[LC-ωPBE-D3(BJ)/SMD//B3LYP-D4] breaking of the W-O bond in a cluster model of WO3, WO2(OH)-OWO2OH, on reaction with HF2⁻ in the aqueous phase, with 3 more explicit water molecules and 1 mol dm⁻³ etchant, entering group attaches to the metal first, not the most favourable route found (remark: this method missed its lab check; the metal has fewer neighbors than in many solids, so may react far more easily than its film; the metal may hold too few waters; ωB97M-V's barriers on metals are below measured ones; forms with a further bridge, which can be much lower, were left out): Gibbs free energy barrier at 25 °C (largest rise from the reactants or any preceding minimum) = 41.0 kJ/mol
[GGA-PBEsol] Al on the Si site at the (101) twin boundary in MnP-type NiSi, one impurity atom per 1.01 nm² (remark: not checked against measurements): segregation energy at the most stable site, relative to a substitutional site in bulk NiSi (negative = favorable segregation) = -0.14 eV
[HSE06 on r2SCAN geometries] low-density amorphous structure of InGaZnO4 at 4.75 grams per cubic centimetre, O atom (bonded to 3 In at 2.02 to 2.12 Å), pristine, quenched model 3 (remark: such values missed their lab check; a learned potential made the glass): ¹⁷O quadrupole coupling C_Q (eQV_zz/h) = 3.89 MHz
[GGA-PBEsol] adsorbate-free Ru(0001), band of the antisymmetric Ru-S stretch of S bonded to C and three Ru (one mode per cell) at the reacting site after the step EtSH → SEt* + H* (EtSH dissociates at a bond to H), A_cell = 1.0 nm² (remark: such values missed their lab check in r2SCAN+rVV10; the product may have lower forms): harmonic normal-mode frequency = 307 cm-1
[RPBE] lone Mo adatom on the Mn-alloyed Cu(100) surface, with Mn in 25% of top-layer sites (remark: the same calculation in r2SCAN+rVV10 missed its lab check on metal adatoms; functionals disagree on its spin; the added element's arrangement is assumed): energy of adsorption from the free atom (negative for stable adsorption) = -2.806 eV
[RPBE] diffusion of the pair of substitutional S and a vacancy on Rh sites along the Σ3 (111)[1-10] symmetric tilt grain boundary in CsCl-type RhAl (remark: not checked against measurements): E_segr vs the same defect in bulk RhAl (<0 = bound) = -1.74 eV
[RPBE-D3//r2SCAN+rVV10] GaMe3 adsorbed on bare rutile SnO2(110), coverage 0.78 per nm², intact (remark: not checked against measurements; depends on the slab's thickness; at best metastable, as a reacted form is lower in r2SCAN+rVV10): adsorption energy, defined as E(adsorbate/surface) − E(surface) − E(free adsorbate) = -0.86 eV
[r2SCAN+rVV10] Y- and Ta-codoped o-ZrO2 (Pca2₁), Y at 6.25% and Ta at 6.25% of the cation sublattice, (001) epitaxial film, +2% biaxial strain, alloy modeled by one Zr28Y2Ta2O64 SQS: ECN(Y) = 6.7, mean bond length of yttrium atoms = 2.282 Å, ECN(Zr) = 6.5, mean bond length of zirconium atoms = 2.155 Å, ECN(Ta) = 6.1, mean bond length of tantalum atoms = 2.039 Å
[r2SCAN+rVV10] BuPO3H2 adsorbed on TiN(111), with a full layer of O in the places of the next N, coverage 0.68 per nm², reacted: split into C4H10PO3 (on Ti) and H (on O), 1 O-H bond opened (remark: not checked against measurements; an idealized termination; other products may be lower): energy of reactive adsorption from the gas phase, negative for exothermic adsorption = -2.11 eV
[transition-state theory on RPBE//r2SCAN+rVV10] W(110) with 3.5 Br per nm² on its terrace, etch step *WBr2 + *Br → WBr3(g) (the W is an adatom, and takes Br from the terrace), 1.13 nm² cell (remark: not checked against measurements; the products lie above the transition state): log10(k/s⁻¹) for barrier crossing at 25 °C = -3.5, log10(k/s⁻¹) for barrier crossing at 250 °C = 3.4, log10(k/s⁻¹) for barrier crossing at 600 °C = 7.1
[DLPNO-CCSD(T)/CBS//B3LYP-D4 plus ωB97M-V/SMD solvation] the aqueous reaction H2O + H4O7Si4 (SMILES O[Si]12O[SiH]3O[SiH](O[SiH](O3)O1)O2) → H6O8Si4 (SMILES O[SiH]1O[SiH]2O[SiH](O1)O[Si](O)(O)O2), undissociated molecules at 1 mol/L in pure water, no explicit solvent (remark: checked against only a few measurements): Gibbs free energy change for the reaction at 25 °C = -46.7 kJ/mol
[GGA-PBEsol] wurtzite Al0.75Sc0.25N with 8.33% Lu on the cation sublattice, zero stress, one Al32Sc12Lu4N48 SQS supercell, best unconstrained minimum-energy path found for switching 48 f.u. (remark: not checked against measurements): switching barrier E_b = 62.0 meV per formula unit
[r²SCAN] substitutional Al on the Si site at the CoSi2(111)/3C-SiC(111) coincidence interface (both sides Si-terminated), solute replacing Si, d = 2.3 Å from the interface plane, solute density 1/1.10 nm⁻², coincidence cell 9:13, twist 13.9°, ε(SiC) = 1.5%, 1.5% (remark: not checked against measurements; an idealized interface, with no sites tried inside the SiC): E_seg relative to a substitutional site in bulk CoSi2 (negative if bound) = -0.37 eV
[HSE] one added water molecule (whole or as two hydroxyls) in amorphous In-Ga oxide (In:Ga = 1:5), at a site beside a void where it rests at charge 0 as two hydroxyls, with O bonded to Ga at 1.88 Å, Ga at 1.90 Å, and O bonded to Ga at 1.96 Å, Ga at 2.10 Å, Fermi level at the conduction band minimum, against water vapour (remark: a learned potential made the glass; not checked against measurements, and a related check on crystals missed; without dispersion; one site in one model): charged-state formation energy (q = 0) = -0.92 eV
[PBE0-D3(BJ)] the gas-phase reaction GaMe2(vinyl) → GaHMe2 + C2H2 (remark: not checked against measurements): Δ‡H at 298 K (one step) = 215.1 kJ/mol, single-step entropy of activation, ΔS‡, at 298 K and 1 bar = -15 J/(mol K)
[rev-vdW-DF2] pristine (0001) face of the α polymorph of Al2O3, ordered monolayer of the phosphonic acid C11H25O4P (R-PO(OH)2 → RPO3H* + H*, R = 11-hydroxyundecyl, H* on a surface anion), surface density 2.56 molecules per nm², 1 in each cell (remark: this kind of calculation missed its lab check; such tilts were far too large; protons moved, so the layer isn't quite the equation's product; includes a rearrangement of the surface): chain tilt θ_t away from the perpendicular to the surface = 64 °
[r²SCAN] α-titanium, Li_Ti center (remark: the same calculation in PBEsol missed its lab check): isotropic elastic dipole (positive for lattice expansion) = -1.4 eV
[r2SCAN+rVV10] TMA precursor adsorbed on bare Co(0001), coverage 1.19 per nm², reacted: split into AlCH3 (on Co) and 2 × CH3 (on Co), 2 Al-C bonds opened (remark: this method missed its lab check; counts from the monomer, though the vapour can be largely dimers): energy of reactive adsorption from the gas phase, negative for exothermic adsorption = -2.39 eV
[CCSD(T)//ωB97X-D3(BJ)] splitting of a free BClI2 molecule into neutral BI2 and Cl fragments (remark: not checked against measurements): BDE at 0 K = 4.87 eV
[CCSD(T)//PBE0-D3(BJ)] the gas-phase reaction SiH3Et → SiH4 + C2H4 (remark: not checked against measurements): ΔH_298K for the reaction = 117.6 kJ/mol
[DFT-LDA] perovskite-type CaZrO3, (001) film, +1% epitaxial strain, P21/m phase, pseudocubic a ≤ b, monodomain, at constant strain and T = 0 K (remark: not checked against measurements): large-signal out-of-plane permittivity over ±1 MV/cm = 27.0, electric-field-induced polarisation normal to the film plane at 1 MV/cm = 2.30 μC/cm², out-of-plane W_st at 1 MV/cm = 1.13 J/cm³
[transition-state theory on r2SCAN+rVV10 (no better than guessing on published processes)] bare Pt(111) versus amorphous HfO2 with 6.7 OH per nm², initial uptake of tetrakis(dimethylamido)hafnium after the inhibitor acetylacetone (enol) (100 Pa; a layer with a one-molecule gap in each cell wherever it stays), precursor at 10 Pa (remark: this method missed its lab check on sticking probabilities; first steps on ideal surfaces, not a film's selectivity; one patch of a glass that a learned potential made; the limits are for a further step that takes 1 s or no time; this approach missed its lab check on selectivity; uptake on HfO2 is rough; uptake on Pt(111) may be too high): lower bound on log10 of the ratio of uptake rates, Pt(111) to HfO2, at 150 °C = 7.3, lower bound on log10 of the ratio of uptake rates, Pt(111) to HfO2, at 250 °C = 7.0, lower bound on log10 of the ratio of uptake rates, Pt(111) to HfO2, at 350 °C = 6.0, upper limit of log10 of the uptake rate on Pt(111) over that on HfO2 at 150 °C = 18.0, upper limit of log10 of the uptake rate on Pt(111) over that on HfO2 at 250 °C = 16.3, upper limit of log10 of the uptake rate on Pt(111) over that on HfO2 at 350 °C = 13.8
[ωB97M-V//ωB97X-D3(BJ)] the gas-phase dissociation Hf(NCO)⁻ → Hf + NCO⁻ (remark: not checked against measurements; an atom's spin-orbit lowering may be too small): energy of dissociation at 0 K = 2.17 eV
[HSE06 ΔSCF on r2SCAN+rVV10 geometries] GaN(10-10) (clean surface), surface Ga atom (bonded to 3 N, and to Cl of the adsorbate; 0.1 Å below the adsorbate-free surface's top heavy atom) beside reacted SiH2Cl2 (split into ClH2Si (on Ga and N) and Cl (on Ga)), surface coverage 1.01 nm⁻² (remark: its lab check passed, but had no case like this; its calibration, in a metal, may not carry over; other products may be lower): Ga 2p3/2 binding energy (referenced to the vacuum level of the adsorbate-free surface, calibrated to one measured line) = 1121.99 eV
[transition-state theory on r2SCAN+rVV10 (no better than guessing on published processes)] Mo(110) (bare) against a-Si3N4 terminated by NH2 at 4.3 per nm² and NH at 4.3 per nm², initial uptake of MoO2Br2 after the inhibitor (dimethylamino)trimethylsilane (100 Pa; a full layer wherever it stays), precursor partial pressure 10 Pa (remark: this method missed its lab check on sticking probabilities; first steps on ideal surfaces, not a film's selectivity; one patch of a glass that a learned potential made; the slab has a lower form; this approach missed its lab check on selectivity; uptake on Mo(110) may be too high): log10 of the relative uptake rate on Mo(110) versus Si3N4 at 250 °C = 0.0, log10 of the relative uptake rate on Mo(110) versus Si3N4 at 400 °C = 0.0, log10 of the relative uptake rate on Mo(110) versus Si3N4 at 550 °C = 0.2
[scalar-relativistic PBE0] isolated neutral Be–Ba diatomic system, lowest state found, referenced to the free atoms (remark: not checked against measurements): interatomic potential at 0.9 Å = 84.97 eV, interatomic potential at 1 Å = 59.00 eV, interatomic potential at 1.1 Å = 41.00 eV, interatomic potential at 1.2 Å = 28.37 eV, interatomic potential at 1.3 Å = 19.63 eV, interatomic potential at 1.4 Å = 13.69 eV
[r²SCAN] 3C-SiC crystal (F-43m) with 1.8×10²¹ boron atoms per cubic centimeter incorporated on 3.7% of its silicon sites, periodic charge-neutral doping, pristine r2SCAN lattice constants, SOC not included (remark: the same calculation in HSE06 missed its lab check): calculated Δ(E_C − E_V) of the pristine host with the same density p of jellium-compensated holes = 0.046 eV, m*_opt (undoped host + jellium, same hole concentration) = 0.719 m₀, unscreened intraband plasma energy ħω_p of the undoped host cell charged with an equal number of holes in jellium = 1.85 eV
[r2SCAN+rVV10] freestanding (101)-oriented ZrO2 thin film 8 cation layers thick, cut from the ferroelectric orthorhombic Pca2_1 phase, P ∥ c, 3 HF(ads) per face, 37 Å² cell (remark: not checked against measurements; it may have no barrier to the lower form; only metastable): average Bader charge per cation in cation layer 1 from the P+ surface = 2.73 e, average Bader charge per cation in cation layer 2 from the P+ surface = 2.69 e, average Bader charge per cation in cation layer 3 from the P+ surface = 2.69 e, average Bader charge per cation in cation layer 4 from the P+ surface = 2.68 e, average Bader charge per cation in cation layer 5 from the P+ surface = 2.69 e, average Bader charge per cation in cation layer 6 from the P+ surface = 2.68 e
[harmonic transition-state theory on RPBE//rev-vdW-DF2] dissociation of adsorbed HCl into adsorbed Cl and H on the Si-terminated (112) surface of tetragonal MoSi2 at an initial oxygen coverage of 14.5 atoms/nm², lateral cell area: 1.24 nm² (remark: the surface itself rearranges; the layer rearranges into a higher form than its reference, and a lower one may exist; the layer has a lower arrangement that the search missed; may include a further rebuilding of the surface): common logarithm of the rate constant of the back reaction in s⁻¹ per site, at 300 °C and unit coverages = -4.1
[r2SCAN+rVV10] monoclinic (P21/c) ZrO2 with Ta on 3.12% of the cation sites and N on 1.56% of the anion sites, stress-free, one quasi-random Zr31TaO63N cell (remark: not checked against measurements): one third of the trace of the optical dielectric tensor = 4.97
[ωB97M-V//ωB97X-D3(BJ)] loss of neutral NiPr2 from gas-phase Si(NiPr2)⁻ to give Si⁻ (remark: not checked against measurements; a ground state's spin is unsure; more diffuse functions might bind the anion more): energy of dissociation at 0 K = 2.65 eV
[PBEsol on HSE06 geometries] tetragonal hafnium(IV) silicate (I4_1/amd), Ge_Hf center, charge -1, spin 1/2, about C2v symmetry, nucleus: Si with 4 O at 1.62 to 1.63 Å, 3.5 Å from the atom with the most spin, mean of 2 alike (remark: this charge is never the stable one; the isotropic part lacks core polarization): A_iso(²⁹Si) = -21.4 MHz, anisotropic ²⁹Si hyperfine constant b (A∥ = a + 2b) = -1.90 MHz